Calculated properties

HISS run on W4TaS8Se2 [Cm], two-dimensional structure, 2 layers finished: theoretical band gap Eg = 0.00 eV
HSE06 run on SnGe7Se3Te5 [Pm] finished: theoretical largest energy gap near the Fermi level = 0.404 eV, theoretical electronic gap between occupied and empty levels = 0.404 eV
SOGGA run on ScYGe2 [Pmc21], (010) face, 11.1 Å film finished: theoretical band gap Eg = 0.00 eV
r²SCAN+rVV10 run on Al2NiRu2Nb [Amm2], (010) face, 8.4 Å film finished: work function = 4.75 eV